Computed values

NiGa2O4 (No. 141) / BEEF-vdW / near-Fermi-level density of states (DOS, window half-width ≈ 0.4 eV): 0.435 states/eV per atom / spin polarisation in the vicinity of the Fermi level: -99.99 % / largest single-site spin moment (m_max): 1.558 Bohr magnetons